{"formula": "diamond cubic Si", "case": "arsenic substitutional adjacent to a sulfur substitutional, charge +1, atom: S with 3 Si at 2.27 to 2.28 Å, part of the defect", "xc": "r2SCAN ΔSCF", "remark": "such values missed their lab check, which had only other elements; one k-point can split like atoms by about 0.3 eV", "initial-state term of ΔEB(S 2p) (reference: S on the Si site, defect charge 0) [eV]": -0.18}
{"formula": "low quartz (O2Si)", "case": "substitutional sulfur impurity at the oxygen site adjacent to the fluorine interstitial, charge +1, atom: S with 1 F at 1.63 Å and 2 Si at 2.22 to 2.23 Å, part of the defect", "xc": "r2SCAN ΔSCF", "remark": "such values missed their lab check, which had only other elements", "initial-state term of ΔEB(S 2p) (reference: S on the O site, defect charge 0) [eV]": 4.75}